crystal, case, theory, remark, result
centrosymmetric orthorhombic (Pbcn) HfO2 with Al dopants on 6.25% of the metal sites and dopant-compensating vacancies on 1.56% of the O sites, "clamped to the polar phase's (001) plane at -1% biaxial strain, in its own lowest orientation, one quasi-random Hf30Al2O63 cell", HSE06 on r2SCAN+rVV10 geometries, not checked against measurements, highest filled level relative to the polar Pca21 film's (aligned at the anions) -0.30 eV; lowest empty level relative to the polar Pca21 film's (aligned at the anions) -0.18 eV
"O_i at the asymmetric Σ27 GB of fcc Cu, (1 -4 1)/(-11 -4 5), θ = 35.4°", "site ranked 1 of 91 from the most stable by a learned potential, 1.23 solute atoms per nm²", r2SCAN + Landauer transport, this method missed its lab check on pure metals' clean boundaries, specific resistance added to the clean boundary's 0.146 fΩ m²; specific resistance 0.313 fΩ m²; mean electron reflection probability 26.1 %; Landauer conductance per area 0.8353 ×10¹⁵ S/m²